DFT results

Formula	Case	Theory	Remark	ΔE_ads before reaction (negative if bound) [eV]	Energy of reaction between isolated reactants and isolated products [eV]	Reaction energy ΔE, separated reactants → adsorbed products (before desorption) [eV]	Energy cost of desorbing the gaseous product from the surface [eV]
α-cristobalite SiO₂(101) with 4.9 single Si-OH groups per nm²	reaction O-SbI2* + H2O → O-SbI(OH)* + HI (co-reactant's ligand exchange; following O-H* + SbI3 → O-SbI2* + HI; the grafted Sb is bonded to one O of the surface), surface supercell of 1.63 nm²	ωB97M-V//r2SCAN+rVV10	not checked against measurements	-0.67	0.61	0.36	0.25